{"compound": "HgAlCrS4", "space_group": "Imma", "method": "r²SCAN", "largest atomic moment [μB]": 2.77, "magnetisation [T]": 0.00, "lead of parallel spins over the best other order [meV per magnetic atom]": -8}